First-principles data

## MnFe2CoNi2 (space group P2/m), +1.6% uniaxial strain along [010]
GGA-PBE results
longest distance from Co to its first shell of neighbours: 2.923 Å
mean transverse strain: -0.600 %

## CoNiSi2 (space group Pmn21, no. 31), biaxial ε_∥ = +1%, (001) plane
GGA-PBEsol results
longest distance from Co to its first shell of neighbours: 2.708 Å
strain normal to the (001) plane: -0.890 %

## FeCoPtNi (space group Pmmm, no. 47), biaxial ε_∥ = -1.6%, (010) plane
GGA-PBEsol results
longest distance from Co to its first shell of neighbours: 2.582 Å
strain normal to the (010) plane: 1.890 %

## CoFe (space group C2/m), +4.5% uniaxial strain along [010]
GGA-PBE results
longest distance from Co to its first shell of neighbours: 2.509 Å
mean transverse strain: -1.113 %

## Fe3Co2Ni (space group Cmmm), -1% uniaxial strain along [010]
GGA-PBE results
longest distance from Co to its first shell of neighbours: 3.062 Å
mean transverse strain: 0.396 %

## FeCoB2 (space group P21/m, no. 11), biaxial ε_∥ = -2%, (100) plane
GGA-PBEsol results
longest distance from Co to its first shell of neighbours: 2.149 Å
strain normal to the (100) plane: 1.957 %

## RuCo2NiSi8 (space group P2/m, no. 10), biaxial ε_∥ = +0.5%, (001) plane
GGA-PBEsol results
longest distance from Co to its first shell of neighbours: 2.340 Å
strain normal to the (001) plane: -0.493 %

## CoNiGeSi (space group Pmm2, no. 25), biaxial ε_∥ = -2%, (100) plane
r²SCAN results
longest distance from Co to its first shell of neighbours: 3.074 Å
strain normal to the (100) plane: 3.728 %

## CoPdSi2 (space group P21, no. 4), biaxial ε_∥ = +1%, (001) plane
GGA-PBEsol results
longest distance from Co to its first shell of neighbours: 2.902 Å
strain normal to the (001) plane: -1.202 %

## Fe4Co (space group Fmmm, no. 69), biaxial ε_∥ = +2%, (001) plane
GGA-PBEsol results
longest distance from Co to its first shell of neighbours: 2.474 Å
strain normal to the (001) plane: -1.537 %

## CoCu2Al3 (space group Fmm2, no. 42), at 5 gigapascals
GGA-PBEsol results
longest distance from Co to its first shell of neighbours: 3.054 Å
change in volume: -4.303 %

## Fe3Co (space group Cmmm), +0.75% uniaxial strain along [001]
LDA results
longest distance from Co to its first shell of neighbours: 2.389 Å
mean transverse strain: -0.200 %

## CoAgCu2 (space group Pmm2), -1.6% uniaxial strain along [001]
GGA-PBEsol results
longest distance from Co to its first shell of neighbours: 2.628 Å